Calculated properties

| Formula | Symmetry | System | Theory | Theoretical width of the largest electronic gap close to EF [eV] | Theoretical energy separation between the highest filled and lowest empty states [eV] | net spin magnetisation per cell [Bohr magnetons] | Largest atomic spin magnetic moment [Bohr magnetons] |
|---|---|---|---|---|---|---|---|
| K3CrO8 | I-42m | neutral Li interstitial, 24-atom cell | HSE06 hybrid DFT | 2.851 | 2.851 | 3 | 2.120 |